With HISS, we obtain for CoOsZr2 (R-3m, #166) (-1.5% biaxial strain in the (110) plane) (remark: not the ground state) a theoretical VBM–CBM gap of 0.00 eV. Calculations on Br2Pb3Te2 (C2/m, #12) (+1.5% biaxial strain in the (001) plane) with r2SCAN meta-GGA yield a strong-absorption edge at α = 10 × 10⁴ cm⁻¹ of 2.021 eV, a power reflection coefficient at 589 nm of 39.60 %, a refractive index n (λ = 589 nm) of 4.298, an Im(ñ) at 589 nm of 0.626, a refractive index n (λ = 193 nm) of 0.930 and an Im(ñ) at 193 nm of 1.115. With DFT (PBEsol), we obtain for FeRh2S4 (P-1, #2) (+1% uniaxial strain along [001]) a longest center-to-vertex distance in the S coordination polyhedron of 2.483 Å and an average strain perpendicular to the loading direction of -0.236 %. With PBEsol+DMFT, we obtain for ordered Ta0.5Nb0.5Pd3 (P-6m2, #187) a highest long-lived on-site d-electron moment in the paramagnetic (PM) phase of 0.204 Bohr magnetons, a maximum equal-time d-shell moment of 1.778 Bohr magnetons and a quasiparticle mass enhancement factor m*/m_b of 1.087. Calculations on C12H12S4 (P2_1/c, #14) (at 0.5 GPa) with r²SCAN+D3(BJ) (remark: without LO-TO splitting) yield a highest-frequency Γ mode without LO–TO splitting of 3119 cm-1. With mBEEF, we obtain for sulfur trioxide (SO3) (P2_1/c, #14) (+6.75% shear strain between [001] and [010]) a strong-absorption edge at α = 10 × 10⁴ cm⁻¹ of 7.111 eV, a power reflection coefficient at 589 nm of 6.592 %, a refractive index n (λ = 589 nm) of 1.691, an Im(ñ) at 589 nm of 0.000, a refractive index n (λ = 193 nm) of 2.016 and an Im(ñ) at 193 nm of 0.001. Calculations on Ag3CuSe2 (R-3m) with DFT (PBEsol) yield a heat of formation of 0.14 eV per atom. Calculations on Al2Pd3Sn3 (R-3m, #166) with PET-OMAD-S (machine-learned potential) yield a frequency of the lowest Γ-point optical mode (negative values denote imaginary frequencies) of -96.97 cm-1. Calculations on ordered GeSe0.25Te0.75 (Cm, #8) (-3.6% biaxial strain in the (001) plane, other dimensions held) with SG4 yield a strain energy of 25.82 meV/atom and a mean in-plane normal stress in the tension-positive convention of -4.975 GPa. Calculations on Cd2LaPt (Cmcm, #63) with PET-MAD-S 1.6 (machine-learned potential) yield a frequency of the lowest Γ-point optical mode (negative values denote imaginary frequencies) of 55.71 cm-1. Calculations on Ca4O10Ti3 (I4/mmm, #139) with rigid-ion Morse (force field) yield an isotropic shear modulus μ (Hill approximation) of 86.98 GPa, a Young's modulus (Voigt–Reuss–Hill average) of 221.0 GPa, an elastic constant C11 of 263.4 GPa, an elastic constant C12 of 102.3 GPa, an elastic constant C13 of 112.5 GPa and an elastic constant C33 of 262.8 GPa. With PET-OMat-S (machine-learned potential), we obtain for BLaPd3 (Pm-3m, #221) (remark: doubtful: the cell is unstable against strain in DFT) an elastic constant C11 of 187.1 GPa, an elastic constant C12 of 92.02 GPa and an elastic constant C44 of -7.51 GPa.